Calculated properties

With DFT (r2SCAN), we obtain for zirconium substituted for aluminum at the (112)[1-10] symmetrical tilt grain boundary in theta-CuAl₂ (most stable solute configuration, Γ = 1/0.83 atoms/nm²) a r_min(Zr–Cu) measured from the solute of 2.72 Å, a r_min(Zr–Al) measured from the solute of 2.80 Å and a Voronoi atomic volume of segregated Zr of 16.9 Å^3.